At the r2SCAN+rVV10 with HSE06 band edges level, C2/c LiTa3O8(110) on C2221 Y3TaO7(100) shows a VBO (film relative to the substrate) of -1.75 eV and a CBO (film relative to the substrate) of -1.91 eV.

According to r2SCAN+rVV10, V(110) on Al2O3(01−12) (corundum structure) (remark: this method failed a lab check: a work of adhesion's change between two substrates) has a W_sep of 2.24 J/m^2, a metal–substrate work of adhesion W_a (not exceeding 2σ_metal) of 2.24 J/m^2 and a θ_c of 104 deg.

According to rev-vdW-DF2, NaB₁₃C₂ (Imma) has an average volume per atom of 7.8 Å^3/atom.

At the r2SCAN+rVV10 level, HZO(001) [P-1] [baddeleyite (001)] on a platinum(II) sulfide (101) [P4₂/mmc] substrate shows a W_sep of 1.28 J/m^2, a smallest cross-interface atomic separation of 2.11 Å and an interfacial dipole energy of 0.167 eV.